At the r²SCAN level, an orthorhombic Hf$_3$Pd$_3$Al$_2$(113) slab [Cmcm] shows an E$_{vac}$ − E$_F$ of 4.13 eV.

According to r²SCAN, orthorhombic ordered ZrI$_{1.5}$Br$_{0.5}$ [Pmn2$_1$] has a net magnetic moment μ of 0.00 Bohr magnetons per atom.